DFT results

| compound | theory | remark | log10 of the forward rate constant in s⁻¹ (200 °C) | log10 of the forward rate constant in s⁻¹ (300 °C) | log10 of the forward rate constant in s⁻¹ (400 °C) | log10 of the reaction probability per collision from the gas (300 °C) |
|---|---|---|---|---|---|---|
| Al(C2H5)2F* → Al(C2H5)2* + F* on the Al-terminated D0₂₃ ZrAl3(110) surface | harmonic transition-state theory on rev-vdW-DF2 | this method missed its lab check on barriers; a reactant or product has no intact minimum | 8.5 | 9.3 | 9.8 | 0.0 |